r2SCAN+rVV10 predicts that a single copper adatom on Ta(110) whose surface layer is a quarter Au (remark: this method missed its lab check on metal adatoms; the added element's arrangement is assumed) has an adsorption energy from the free atom (negative if bound) of -3.821 eV.